With DFT-r2SCAN, we obtain for boron substituted on an Si site at the coincidence interface of tetragonal MoSi2(110) with N-terminated wurtzite-structure AlN(000-1) (one solute atom per 0.71 nm², matched at 4:9 surface cells, rotated by 0.1°, AlN strained by -2.8% and -3.1%) (remark: not checked against measurements; an idealized interface, with no sites tried inside the AlN; the fracture surfaces are metastable; the conductor would break within itself first; includes a transfer of charge that parted faces wouldn't have) a FS segregation energy on the AlN side of the fracture with respect to substitutional solute in bulk MoSi2 (negative favors segregation) of -5.23 eV.